DFT results

| Formula | Space group | Case | Method | Remark | Result | experiment |
|---|---|---|---|---|---|---|
| NbTi(110) surface | Pm3̄m, No. 221 | slab thickness = 9.1 Å | DFT (LDA) | - | workfunction 4.19 eV | - |
| chalcopyrite GaAgS₂ | I4̄2d, No. 122 | In-for-Ga substitution, 10% In-doped | hybrid DFT (HSE06) | - | calculated width of the largest electronic gap close to EF 2.143 eV; calculated HOMO-LUMO gap 2.143 eV | undoped GaAgS2 (chalcopyrite, I-42d): band gap = 2.7 eV (298 K) |
| Hg3Zn5S7Se | P3m1 | neutral Hg vacancy (site 3 of 3), 48-atom cell | r²SCAN+D3(BJ)-ATM | doubtful: the moment doesn't fit the electron count, so bands are partly filled on this k-mesh | M_tot per cell 0.556 μ_B; largest single-site spin moment (m_max) 0.092 μ_B | - |
| In₅AgNi₂Pd₂(112̄0) surface | P3m1, No. 156 | slab thickness = 4.4 Å | DFT (r2SCAN) | - | workfunction 4.39 eV | - |
| wurtzite CdSe | - | - | DFT (r2SCAN) | - | length of lattice vector a 4.343 Å; length of lattice vector c 7.083 Å; mass per unit volume 5.493 g/cm^3; average nearest-neighbour interatomic distance 2.657 Å; Cd–neighbour distance averaged over the 4 closest atoms 2.659 Å | a = 4.309 Å (wurtzite, table headed low temperature), density = 5.655 g/cm³ (hexagonal, single crystal, 298 K) |
| SnCu₃ | I4/mmm, No. 139 | - | r²SCAN+SOC | - | DOS within ~0.2 eV of EF 0.224 states/eV per atom; mean carrier speed at the Fermi energy 10.18 10⁵ m/s | - |
| Pt₂ZrHfLa₂(001) surface | Ibam, No. 72 | slab thickness = 4.7 Å | optB88-vdW | - | workfunction 2.92 eV | - |
| SnCoMg | P4/nmm, No. 129 | - | DFT (PBEsol) | - | net magnetic moment μ 0.05 μ_B/atom | - |
| V₃SiC(110) surface | Cmcm, No. 63 | slab thickness = 11.5 Å | HISS | doubtful: it includes the strain energy of another functional's geometry | E_surf 3.16 J m⁻² | - |
| Ni₃SnS₂Se₂ | C2, No. 5 | neutral S vacancy defect, supercell of 32 atoms | DFT (r2SCAN) | doubtful: the result may have an error that comes from the set-up or the analysis | avg. 1NN radial relaxation around the defect (+ outward, − inward) 0.129 Å | - |
| Co3PdFe | Cmcm | - | DFT (PBEsol) | - | ΔEf 0.06 eV atom⁻¹ | - |
| Hf₂Y₂N₃(010) surface | C2/m, No. 12 | slab thickness = 5.0 Å | DFT (PBEsol) | - | workfunction 3.05 eV | - |
| Ir₅Ru(100) surface | Cmmm, No. 65 | slab thickness = 7.6 Å | hybrid DFT (HSE06) | doubtful: it includes the strain energy of another functional's geometry | E_surf 3.52 J m⁻² | - |
| RuNi2Cu | R3m | - | DFT (PBEsol) | - | DOS within ~0.2 eV of EF 1.302 states/eV per atom; mean carrier speed at the Fermi energy 2.535 10⁵ m/s; spin polarization near the Fermi level -13.63 %; G_Hill 97.57 GPa; modulus of elasticity (Hill average) 256.9 GPa; C11 398.9 GPa | - |
| Ba3Ru2NiO9 | P-3m1 | neutral Ba vacancy (site 2 of 2), 30-atom cell | optB88-vdW | not the ground state; doubtful: the moment doesn't fit the electron count, so bands are partly filled on this k-mesh | M_tot per cell 4.471 μ_B; largest single-site spin moment (m_max) 1.505 μ_B | - |
| RePbF₆ | R3̄, No. 148 | neutral F self-interstitial, supercell of 32 atoms | r²SCAN+rVV10 | - | M_tot per cell 11 μ_B; largest single-site spin moment (m_max) 1.624 μ_B | - |
| B20 NiSi | - | C-for-Si substitution, substituted fraction x = 1/16 | DFT (PBEsol) | - | DOS within ~0.4 eV of EF 0.334 states/eV per atom | - |
| Ba2YbTaO6 | I4/mmm | neutral Ba vacancy, 30-atom cell | DFT (r2SCAN) | doubtful: the cells may be in different spin or electronic states, so their differences needn't come from the stated change | M_tot per cell 5 μ_B | - |
| GeSeTe | P21/m | sheet, 1 layer | DFT (LDA) | - | calculated band gap Eg 0.19 eV | - |
| V₃Ti₃C₅N | P4/mmm, No. 123 | O-for-C substitution (site 3 of 3), substituted fraction x = 1/20 | r²SCAN+D3(BJ)-ATM | doubtful: the cells may be in different spin or electronic states, so their differences needn't come from the stated change | DOS within ~0.4 eV of EF 0.410 states/eV per atom; spin polarization near the Fermi level 11.96 %; M_tot per cell 2.919 μ_B; largest single-site spin moment (m_max) 1.244 μ_B | - |
| Zn₂Cd₃S₅ | - | (100) thin film, approximately 8 Å thick, {110} in cubic notation, with tellurium replacing the outermost sulfur | DFT (PBEsol) | - | calculated band gap Eg 1.19 eV | - |
| Hg2SnSiAs4 | I-4 | Tl substituting for Hg (site 2 of 2), 1 in 8 | DFT (r2SCAN) | - | length of lattice vector a 6.070 Å; length of lattice vector c 11.56 Å; doped-site bond distance d_avg, averaged over the 4 nearest neighbours 2.778 Å; lattice volume change on a per-atom basis 1.348 % | - |
| CoCuSn2 | P-6m2 | (11-20) surface, 6.0 Å film | PET-OMat-S (machine-learned potential) | - | E_surf 1.02 J m⁻² | - |
| ScLu₃O₆ | R3̄, No. 148 | La-for-Sc substitution (site 1 of 2), substituted fraction x = 1/4 | TM | - | calculated width of the largest electronic gap close to EF 3.622 eV; calculated HOMO-LUMO gap 3.622 eV | - |
| Cr₂As(001) surface | P4/nmm, No. 129 | slab thickness = 18.7 Å | DFT (LDA) | doubtful | DOS within ~0.2 eV of EF 0.795 states/eV per atom; spin polarization near the Fermi level -6.09 %; largest single-site spin moment (m_max) 1.638 μ_B | - |
| Al₂NP | Pmn2₁, No. 31 | neutral H at an interstitial site, supercell size: 32 atoms, reference: pure elements | DFT (r2SCAN) | - | formation enthalpy 0.56 eV | - |
| MgCd5La8Ge2 | I4/mmm | - | SG4 | - | ΔEf -0.41 eV atom⁻¹ | - |
| Ga₂Zn₃AlCu₁₀ | Amm2, No. 38 | - | DFT (PBEsol) | - | Al–neighbour distance averaged over the 12 closest atoms 2.602 Å | - |
| Mo₂Se₃Te | - | neutral Se on the Te site in a sheet, supercell of 36 atoms | r²SCAN+D3(BJ)-ATM | doubtful | E_vac − E_CBM 4.19 eV | - |
| Ag2GeS3 | Cc | - | DFT (PBEsol) | without LO-TO splitting | ω_max(Γ) 401 cm^-1 | - |
| NiPdScMg | F4̄3m, No. 216 | neutral Pd on the Sc site, supercell size: 32 atoms, reference: pure elements | MACE-MPA-0 (machine-learned potential) | - | formation enthalpy 0.82 eV | - |
| Cd3Hg2Se5 | Cm | Ag substituting for Cd (site 2 of 2), 1 in 9 | hybrid DFT (HSE06) | doubtful: it includes the strain energy of another functional's geometry | energy of substitution 2.08 eV | - |